Co2Al in P-3m1; r²SCAN; formation energy: -0.32 eV per atom